DFT results

Task: estimate the crystal optics for second-harmonic generation (r²SCAN's bands, shifted to HSE06's gap) result for hilgardite-1A (Ca2B5O9Cl·H2O).
Answer: shortest wavelength generated by phase-matched frequency doubling 284 nm, double refraction for 1064 nm light 0.042 and Poynting-vector walk-off ρ (optimal PM direction, λ = 1064 nm) 1.2 °

Task: estimate the crystal optics for second-harmonic generation (r²SCAN's bands, shifted to HSE06's gap) result for monoclinic BT2 (BaTi2O5) [C2, no. 5].
Answer: shortest wavelength generated by phase-matched frequency doubling 542 nm, double refraction for 1550 nm light 0.055 and Poynting-vector walk-off ρ (optimal PM direction, λ = 1550 nm) 1.5 °